DFT results

HSE06 hybrid DFT run on Th2MnN3 [C2/m] finished: largest local spin magnetic moment μ_spin = 2.764 Bohr magnetons